Calculated properties

[r²SCAN] Lu2ZrInO in P4/mmm: calculated band gap = 0.00 eV
[GGA-PBEsol] Au5YBa2S6 in C2/m, in the Ba2YAg5S6 lattice (remark: doubtful): mean electronic relative permittivity = 10.51, long-wavelength refractive index (mean over directions) = 3.241